First-principles data

crystal, symmetry, theory, result
Ca3Mn(SO4)2(OH)6·3H2O, P63/mmc, r2SCAN+U, second-order elastic constant C11 84.6 GPa; second-order elastic constant C12 33.1 GPa; second-order elastic constant C13 38.6 GPa; second-order elastic constant C33 136 GPa; second-order elastic constant C44 33.5 GPa
RhAuBi3, P21/c, r2SCAN+rVV10, "free-carrier plasma frequency 3.22 eV; rms band velocity at the Fermi level 4.48 ×10⁵ m/s; ρλ 23.1 ×10⁻¹⁶ Ω m²; plasma frequency along the direction where it is lowest 2.67 eV; ωp,max 3.56 eV; ρ × λ (best axis) 19.3 ×10⁻¹⁶ Ω m²"
K2Mo2O7, C2/m, r2SCAN shifted to the HSE06 gap, 589 nm refractive index along an indicatrix axis inclined at 17° to a 1.70; refractive index along the b axis at 589 nm 1.81; principal refractive index at 589 nm (axis inclined 28° to c) 1.82
C12H13NO2, P21, r2SCAN+rVV10, average net Bader charge per C atom 0.23 e; average net Bader charge per H atom 0.06 e; average net Bader charge per O atom -1.17 e; average net Bader charge per N atom -1.13 e
LaNiAl4, Pmma, r2SCAN, Al 3p orbital occupancy per atom 2.1; occupied Al 3p band center relative to the Fermi level -3.72 eV
Pd3AuAs8, R-3, r2SCAN, imaginary dielectric function ε2 (interband only) at 0.5 eV 17; imaginary dielectric function ε2 (interband only) at 0.75 eV 22; imaginary dielectric function ε2 (interband only) at 1 eV 23; imaginary dielectric function ε2 (interband only) at 1.25 eV 32; imaginary dielectric function ε2 (interband only) at 1.5 eV 28; imaginary dielectric function ε2 (interband only) at 2 eV 33
VAu3, P4/nmm, r2SCAN, total magnetic moment per atom 0.00 μ_B/atom
Ca4ZrTi3Si4O20, P-1, r2SCAN, average net Bader charge per Ca atom 1.64 e; average net Bader charge per Zr atom 2.74 e; average net Bader charge per Ti atom 2.40 e; average net Bader charge per Si atom 3.31 e; average net Bader charge per O atom -1.49 e
Y3CuSiSe7, P63, r2SCAN, valence-band hole effective mass within the ab plane 0.81 m_e; hole effective mass along the c axis 3.9 m_e
(H3O)In(HPO3)2, P63mc, r2SCAN+rVV10, electron band mass 0.66 m_e
RbK2P, Fm-3m, HSE06, computed bandgap energy 1.81 eV
TiCo4Au, F-43m, r2SCAN, formation energy from the elements -0.14 eV/atom